Simulation summary

* Au2In2SeF6 (Fd-3m): Pollmann-Büttner model on r²SCAN, with the ions' screening direct exciton binding energy including phonon screening 0.1108 eV, direct exciton radius including ionic screening 7.8 angstrom